Ga<sub>2</sub>InTeSe<sub>2</sub> in P3m1, no. 156, Bi replacing Te (site 2 of 2), 1 in 8 by r2SCAN (remark: doubtful: the moment doesn't fit the electron count, so bands are partly filled on this k-mesh) -> net spin moment of the cell 0.556 μB, largest spin moment on one atom 0.150 μB
Ta-Co-Ru-Al compound Ta<sub>4</sub>CoRu<sub>7</sub>Al<sub>4</sub> in P-43m, no. 215 by HSE06 (remark: doubtful: it includes the strain energy of another functional's geometry) -> energy of mixing from TaCo2Al and TaRu2Al in the Fm-3m structure 17.35 meV/atom